Simulation summary

the gas-phase ligand exchange via proton transfer PtCl2(CO)2 + CH3CH(CH3)OH → Pt(CH3CH(CH3)O)Cl(CO)2 + HCl was studied in transition-state theory with Eckart tunneling on ωB97M-V//ωB97X-D3(BJ) (remark: this method missed its lab check on rates), where its log10 of the high-pressure-limit rate constant (cm³ molecule⁻¹ s⁻¹) at 100 °C equals -26.9, its log10 of the high-pressure-limit rate constant (cm³ molecule⁻¹ s⁻¹) at 200 °C equals -24.5, its log10 of the high-pressure-limit rate constant (cm³ molecule⁻¹ s⁻¹) at 300 °C equals -23.0 and its log10 of the high-pressure-limit rate constant (cm³ molecule⁻¹ s⁻¹) at 400 °C equals -21.9.
Within transition-state theory with Eckart tunneling on PBE0-D3(BJ)//ωB97X-D3(BJ), the gas-phase reaction Hf(CH3O)(MeCp)2(CH3) + C6H5OH → Hf(OC6H5)(MeCp)2(CH3) + CH3OH (second reactant: a molecular model of a phenolic hydroxyl; surface modeled: an oxidised carbon mask, or a resist) (remark: not checked against measurements; overstated, as the saddle lies below the reactants) is found to have a log10 of the high-pressure-limit rate constant (cm³ molecule⁻¹ s⁻¹) at 100 °C of -16.1, a log10 of the high-pressure-limit rate constant (cm³ molecule⁻¹ s⁻¹) at 200 °C of -16.3, a log10 of the high-pressure-limit rate constant (cm³ molecule⁻¹ s⁻¹) at 300 °C of -16.4 and a log10 of the high-pressure-limit rate constant (cm³ molecule⁻¹ s⁻¹) at 400 °C of -16.5.
Within transition-state theory with Eckart tunneling on ωB97M-V//ωB97X-D3(BJ), the gas-phase reaction Si(CH3)3(N(CH3)2) + Si(CH3)(OSiH3)3 → Si(CH3)4 + Si(OSiH3)3(N(CH3)2) (second reactant: a molecular model of a methyl; surface modeled: a low-k organosilicate) (remark: not checked against measurements) is found to have a log10 of the high-pressure-limit rate constant (cm³ molecule⁻¹ s⁻¹) at 100 °C of -49.5, a log10 of the high-pressure-limit rate constant (cm³ molecule⁻¹ s⁻¹) at 200 °C of -42.9, a log10 of the high-pressure-limit rate constant (cm³ molecule⁻¹ s⁻¹) at 300 °C of -38.6 and a log10 of the high-pressure-limit rate constant (cm³ molecule⁻¹ s⁻¹) at 400 °C of -35.5.
the insertion channel of the gas-phase SiCl$_{2}$ + BCl$_{3}$ reaction leading to BCl$_{2}$SiCl$_{3}$ was studied in transition-state theory with Eckart tunneling on CCSD(T)//ωB97X-D3(BJ) (remark: the same calculation in ωB97M-V missed its lab check on rates; may be far slower at low pressure), where its log10 of the high-pressure-limit rate constant (cm³ molecule⁻¹ s⁻¹) at 100 °C equals -15.8, its log10 of the high-pressure-limit rate constant (cm³ molecule⁻¹ s⁻¹) at 200 °C equals -15.5, its log10 of the high-pressure-limit rate constant (cm³ molecule⁻¹ s⁻¹) at 300 °C equals -15.2 and its log10 of the high-pressure-limit rate constant (cm³ molecule⁻¹ s⁻¹) at 400 °C equals -15.0.
the gas-phase ligand exchange SiH(CH3)3 + Zn(C2H5)2 → Si(CH2CH3)(CH3)3 + ZnH(C2H5) was studied in transition-state theory with Eckart tunneling on PBE0-D3(BJ)//ωB97X-D3(BJ) (remark: not checked against measurements), where its log10 of the high-pressure-limit rate constant (cm³ molecule⁻¹ s⁻¹) at 100 °C equals -34.6, its log10 of the high-pressure-limit rate constant (cm³ molecule⁻¹ s⁻¹) at 200 °C equals -30.6, its log10 of the high-pressure-limit rate constant (cm³ molecule⁻¹ s⁻¹) at 300 °C equals -27.9 and its log10 of the high-pressure-limit rate constant (cm³ molecule⁻¹ s⁻¹) at 400 °C equals -26.0.
Within transition-state theory with Eckart tunneling on CCSD(T)//ωB97X-D3(BJ), the gas-phase reaction SiCl(CH3)3 + cyclo[OSiH2OSiH2] → Si(CH3)3(OSiH2OSiH2Cl) (second reactant: a molecular model of a siloxane ring of two Si; surface modeled: silica) (remark: not checked against measurements) is found to have a log10 of the high-pressure-limit rate constant (cm³ molecule⁻¹ s⁻¹) at 100 °C of -25.6, a log10 of the high-pressure-limit rate constant (cm³ molecule⁻¹ s⁻¹) at 200 °C of -23.3, a log10 of the high-pressure-limit rate constant (cm³ molecule⁻¹ s⁻¹) at 300 °C of -21.8 and a log10 of the high-pressure-limit rate constant (cm³ molecule⁻¹ s⁻¹) at 400 °C of -20.7.
the gas-phase silylation reaction AlF$_{3}$ + SiH$_{4}$ → Al(SiH$_{3}$)F$_{2}$ + HF was studied in transition-state theory with Eckart tunneling on CCSD(T)//ωB97X-D3(BJ) (remark: not checked against measurements), where its log10 of the high-pressure-limit rate constant (cm³ molecule⁻¹ s⁻¹) at 100 °C equals -36.0, its log10 of the high-pressure-limit rate constant (cm³ molecule⁻¹ s⁻¹) at 200 °C equals -31.0, its log10 of the high-pressure-limit rate constant (cm³ molecule⁻¹ s⁻¹) at 300 °C equals -27.6 and its log10 of the high-pressure-limit rate constant (cm³ molecule⁻¹ s⁻¹) at 400 °C equals -25.2.
the gas-phase ligand exchange Rh(CH2CHCHCH2)Cp + AlCl3 → Rh(CH2CHCHCH2)Cl + AlCpCl2 was studied in transition-state theory with Eckart tunneling on r2SCAN-D4//ωB97X-D3(BJ) (remark: not checked against measurements; in ωB97M-V at 300 °C it's limited by the products' separation, so only an upper bound; overstated, as the saddle lies below the reactants), where its log10 of the high-pressure-limit rate constant (cm³ molecule⁻¹ s⁻¹) at 100 °C equals -27.7, its log10 of the high-pressure-limit rate constant (cm³ molecule⁻¹ s⁻¹) at 200 °C equals -23.5, its log10 of the high-pressure-limit rate constant (cm³ molecule⁻¹ s⁻¹) at 300 °C equals -20.8 and its log10 of the high-pressure-limit rate constant (cm³ molecule⁻¹ s⁻¹) at 400 °C equals -18.9.
the vapor-phase conversion of Rh(CH$_{2}$CHCH$_{2}$)(CO) into Rh(CH$_{2}$CHCH$_{2}$)(C$_{2}$H$_{5}$)I(CO) via CH$_{3}$CH$_{2}$I oxidative addition was studied in transition-state theory with Eckart tunneling on ωB97M-V//ωB97X-D3(BJ) (remark: this method missed its lab check on rates; overstated, as the saddle lies below the reactants; may be far slower at low pressure; backside and radical paths weren't searched), where its log10 of the high-pressure-limit rate constant (cm³ molecule⁻¹ s⁻¹) at 100 °C equals -12.2, its log10 of the high-pressure-limit rate constant (cm³ molecule⁻¹ s⁻¹) at 200 °C equals -12.9, its log10 of the high-pressure-limit rate constant (cm³ molecule⁻¹ s⁻¹) at 300 °C equals -13.4 and its log10 of the high-pressure-limit rate constant (cm³ molecule⁻¹ s⁻¹) at 400 °C equals -13.7.
Within transition-state theory with Eckart tunneling on ωB97M-V//ωB97X-D3(BJ), the gas-phase oxidative addition Pt(PF3)3 + HCl → PtHCl(PF3)3 (remark: this method missed its lab check on rates; may be far slower at low pressure) is found to have a log10 of the high-pressure-limit rate constant (cm³ molecule⁻¹ s⁻¹) at 100 °C of -21.2, a log10 of the high-pressure-limit rate constant (cm³ molecule⁻¹ s⁻¹) at 200 °C of -19.6, a log10 of the high-pressure-limit rate constant (cm³ molecule⁻¹ s⁻¹) at 300 °C of -18.5 and a log10 of the high-pressure-limit rate constant (cm³ molecule⁻¹ s⁻¹) at 400 °C of -17.7.
Within transition-state theory with Eckart tunneling on r2SCAN-D4//ωB97X-D3(BJ), the gas-phase abstraction Si(CH3)3(N(CH3)2) + H → Si(CH2)(CH3)2(N(CH3)2) + H2 is found to have a log10 of the high-pressure-limit rate constant (cm³ molecule⁻¹ s⁻¹) at 100 °C of -11.7, a log10 of the high-pressure-limit rate constant (cm³ molecule⁻¹ s⁻¹) at 200 °C of -11.5, a log10 of the high-pressure-limit rate constant (cm³ molecule⁻¹ s⁻¹) at 300 °C of -11.4 and a log10 of the high-pressure-limit rate constant (cm³ molecule⁻¹ s⁻¹) at 400 °C of -11.3.
the gas-phase silylation SiHCl3 + SiHCl3 → Si2Cl6 + H2 was studied in transition-state theory with Eckart tunneling on ωB97M-V//ωB97X-D3(BJ) (remark: not checked against measurements), where its log10 of the high-pressure-limit rate constant (cm³ molecule⁻¹ s⁻¹) at 100 °C equals -56.2, its log10 of the high-pressure-limit rate constant (cm³ molecule⁻¹ s⁻¹) at 200 °C equals -47.6, its log10 of the high-pressure-limit rate constant (cm³ molecule⁻¹ s⁻¹) at 300 °C equals -41.9 and its log10 of the high-pressure-limit rate constant (cm³ molecule⁻¹ s⁻¹) at 400 °C equals -37.9.